Calculated properties

ZrO2(001) (monoclinic, clean surface), ordered monolayer of the phosphonic acid C18H39O3P (R-PO(OH)2 → RPO3H* + H*, R = octadecyl, H* on a surface anion), 2.48 molecules per nm², 2 per cell by optB88-vdW on rev-vdW-DF2 geometries (remark: not checked against measurements; the surface may rebuild to a lower form; protons moved, so the layer isn't quite the equation's product; includes a rearrangement of the surface) -> reaction energy per molecule (from the uncoated surface and the gas, negative if favourable) -5.61 eV
adsorbate-free Rh(111) surface, ordered monolayer of the carboxylic acid C12H24O3 (R-COOH → RCOO* + ½ H2, R = 11-hydroxyundecyl), 4.02 molecules per nm², 1 per cell by rev-vdW-DF2 (remark: not checked against measurements) -> reaction energy per molecule (from the uncoated surface and the gas, negative if favourable) -1.79 eV, reaction energy per area (from the uncoated surface and the gas, negative if favourable) -7.2 eV/nm², work function of the uncoated surface 5.47 eV
bare β-Ga2O3(010), ordered monolayer of the carboxylic acid C13H26O2 (R-COOH → RCOO* + H*, R = dodecyl, H* on a surface anion), 4.37 molecules per nm², 3 per cell by r2SCAN+rVV10 on rev-vdW-DF2 geometries (remark: not checked against measurements; the uncoated surface has a lower, rebuilt form) -> reaction energy per molecule (from the uncoated surface and the gas, negative if favourable) -3.59 eV
clean (100) facet of TiC, ordered monolayer of the phosphonic acid C6H7O3P (R-PO(OH)2 → RPO3H* + ½ H2, R = phenyl), 3.06 molecules per nm², 2 per cell by r2SCAN+rVV10 on rev-vdW-DF2 geometries (remark: not checked against measurements) -> reaction energy per molecule (from the uncoated surface and the gas, negative if favourable) -2.14 eV, work function of the uncoated surface 4.55 eV
clean (110) facet of NiAl, ordered monolayer of the carboxylic acid C9H18O2 (R-COOH → RCOO* + ½ H2, R = octyl), 4.33 molecules per nm², 1 per cell by optB88-vdW on rev-vdW-DF2 geometries (remark: not checked against measurements) -> reaction energy per molecule (from the uncoated surface and the gas, negative if favourable) -2.55 eV
bare tetragonal SrTiO3(001), SrO-ended, ordered monolayer of the phosphonic acid C4H11O3P (R-PO(OH)2 → RPO3H* + H*, R = butyl, H* on a surface anion), 4.95 molecules per nm², 3 per cell by r2SCAN+rVV10 on rev-vdW-DF2 geometries (remark: not checked against measurements) -> reaction energy per molecule (from the uncoated surface and the gas, negative if favourable) -3.17 eV
HfO2(001) (monoclinic, clean surface), ordered monolayer of the alcohol C10H5F17O (R-OH → RO* + H*, R = 1H,1H,2H,2H-perfluorodecyl, H* on a surface anion), 2.53 molecules per nm², 2 per cell by optB88-vdW on rev-vdW-DF2 geometries (remark: not checked against measurements; the surface may rebuild to a lower form) -> reaction energy per molecule (from the uncoated surface and the gas, negative if favourable) -3.41 eV
clean (10-10) facet of GaN, ordered monolayer of the thiol C10H5F17S (R-SH → RS* + H*, R = 1H,1H,2H,2H-perfluorodecyl, H* on a surface anion), 2.03 molecules per nm², 1 per cell by r2SCAN+rVV10 on rev-vdW-DF2 geometries (remark: not checked against measurements) -> reaction energy per molecule (from the uncoated surface and the gas, negative if favourable) -3.85 eV